DFT results

HSE06 run on SrAu2P in I-4m2 finished: density of states within about 0.2 eV of the Fermi energy = 0.409 states/eV per atom, average Fermi velocity = 4.662 10⁵ m/s
LDA run on Sn2OFBr in Cmme finished: average electron effective mass = 0.29 m₀
PBEsol run on Ca2Mg3Pd2 in C2/m finished: lowest q = 0 optical phonon frequency ν_opt (minus sign if imaginary) = 76.29 cm-1
r2SCAN run on Y2SiSe in R-3m (remark: doubtful) finished: ρ_ph(300 K) in the ab plane = 31.37 μΩ cm, ρ_ph(300 K) along c = 40.36 μΩ cm, λ_e-ph = 0.129, electron mean free path at 300 K = 19.14 nm
PBEsol run on Ti4C3O in Cmmm finished: enthalpy of formation = -1.43 eV atom⁻¹
RPA@r²SCAN run on CaAgRhH6 in F-43m finished: enthalpy of formation = -0.27 eV atom⁻¹
SevenNet-l3i5+D3(BJ) (machine-learned potential) run on PNO2F6 in C2/m (remark: doubtful: it relaxed to a cell whose proportions differ from the given one's by over 8%) finished: atomic volume = 12.2 Å^3/atom
HSE06+BSE run on double perovskite Sr2AlTaO6 in Fm-3m, +2.4% strain applied along the [001] axis finished: lowest direct exciton binding energy = 0.632 eV, BSE refractive index at 589 nm = 2.115
HSE12s run on Cu2SiSe3 in Imm2, fixed Cu2SiS3 cell finished: calculated band gap E_g = 0.71 eV
LDA run on MgPbSSe in P-6m2 finished: atomic volume = 22.3 Å^3/atom
PBEsol run on Hf2MoSiC4 in P3m1, +2.25% strain applied along the [1-100] axis (remark: doubtful: the cells may differ in a second way, such as a distortion that only some of them made, so their differences needn't come from the stated change) finished: lowest q = 0 optical phonon frequency ν_opt (minus sign if imaginary) = 29.47 cm-1
HISS run on CsZn4BiAs2 in P4/mmm, -2% uniaxial strain along [001] finished: atomic volume = 25.1 Å^3/atom
PBEsol run on Tl2GeS in I-42d (remark: without LO-TO splitting) finished: highest-frequency Γ mode without LO–TO splitting = 210 cm-1
mBEEF run on VIrSi in F-43m finished: average electron effective mass = 0.39 m₀
PBEsol run on Cu2ZnSiSe4 in I-42m finished: K_0 = 74 GPa
r²SCAN+D4 run on In2Al5Sb4As3 in R3m finished: atomic volume = 27.9 Å^3/atom